An O atom (bonded to 1 In and 2 Ga at 1.86 to 2.11 Å) in amorphous InGaZnO4 of low density (5.24 g/cm³) (defect-free, quenched sample 1) was studied in r²SCAN with semicore states (remark: such values missed their lab check; a learned potential made the glass), where its quadrupole coupling C_Q of ¹⁷O equals 5.32 MHz.